First-principles data

DFT-PBEsol run on Si3N4 in P63/m, structure type β-Si3N4, tensile axis ∥ [0001], other σij = 0 finished: true tensile stress (at 15% tensile strain) = 47.2 GPa, true tensile stress (at 17.5% tensile strain) = 50.3 GPa, true tensile stress (at 20% tensile strain) = 52.2 GPa, true tensile stress (at 21.3% tensile strain) = 52.2 GPa, true tensile stress (at 22.5% tensile strain) = 52.2 GPa, true tensile stress (at 23.2% tensile strain) = 51.9 GPa